When Ta3NbCo4Ge4 (P-43m) is calculated with HSE (remark: doubtful: it includes the strain energy of another functional's geometry), the ΔH_mix relative to NbCoGe (F-43m) and TaCoGe (F-43m) is -0.389 meV/atom.